Computed values

[r2SCAN with HSE06 band edges] GaMg2SbN4 (Pmn2_1), tungsten atom occupying an antimony lattice site, assuming phase equilibrium with the bulk decomposition products (remark: further charges may be stable): defect formation energy ΔHD,q (q = +1, EF = EV) = -0.87 eV, defect formation energy ΔHD,q (q = 0, EF = EV) = 1.73 eV
[r2SCAN+rVV10 with HSE06 band edges] MoMgTeO6 (P2_12_12), oxygen self-interstitial, defect formation energy minimized over growth conditions: defect formation energy ΔHD,q (q = +2, EF = EV) = 0.51 eV, defect formation energy ΔHD,q (q = +1, EF = EV) = 1.25 eV
[r2SCAN with HSE06 band edges] ZrPtBa2O6 (Fm-3m), lanthanum atom occupying a barium lattice site, defect formation energy minimized over growth conditions (remark: further charges may be stable): defect formation energy ΔHD,q (q = +1, EF = EV) = -1.04 eV, defect formation energy ΔHD,q (q = 0, EF = EV) = 1.67 eV
[r2SCAN with HSE06 band edges] In3AlN4 (Cm), interstitial N, in equilibrium with the phases into which the crystal would decompose: defect formation energy ΔHD,q (q = +3, EF = EV) = 1.05 eV, defect formation energy ΔHD,q (q = +2, EF = EV) = 0.68 eV
[r2SCAN with HSE06 band edges] Zr3GeO8 (I-42m), Nb on Zr's site, site 2a at 0 0 0, in the growth that favours it most: defect formation energy ΔHD,q (q = +1, EF = EV) = -2.65 eV, defect formation energy ΔHD,q (q = 0, EF = EV) = 0.82 eV, defect formation energy ΔHD,q (q = -1, EF = EV) = 5.74 eV
[r2SCAN with HSE06 band edges] Mg3BN3 (P6_3/mmc), gadolinium atom occupying a magnesium lattice site, 2b site (0, 0, 0.25), under growth conditions most favorable to the defect: defect formation energy ΔHD,q (q = +1, EF = EV) = -0.92 eV, defect formation energy ΔHD,q (q = 0, EF = EV) = 1.55 eV, defect formation energy ΔHD,q (q = -1, EF = EV) = 4.78 eV
[r2SCAN with HSE06 band edges] ThNF (R-3m), sulfur atom occupying a nitrogen lattice site, defect formation energy minimized over growth conditions: defect formation energy ΔHD,q (q = +1, EF = EV) = -0.48 eV
[r2SCAN with HSE06 band edges] ZrBaO3 (R-3c), barium on the zirconium site, defect formation energy minimized over growth conditions: defect formation energy ΔHD,q (q = +1, EF = EV) = 4.43 eV, defect formation energy ΔHD,q (q = 0, EF = EV) = 4.39 eV, defect formation energy ΔHD,q (q = -2, EF = EV) = 7.25 eV